Simulation summary

O⁺ fragment ion production via e⁻ + As(O)H₂ → AsH₂ + O⁺ + 2e⁻ in the gas phase was studied in PBE0-D3(BJ)//ωB97X-D3(BJ) (remark: not checked against measurements), where its thermochemical threshold energy at 0 K equals 17.14 eV.